Calculated properties

- Mg2YNi in #63: HSE06 hybrid DFT (remark: doubtful: it includes the strain energy of another functional's geometry) enthalpy of formation -0.25 eV per atom
- La4Pt in #87, La_i^× defect, 25-atom supercell: r2SCAN meta-GGA largest atomic shift in the host crystal 2.412 angstrom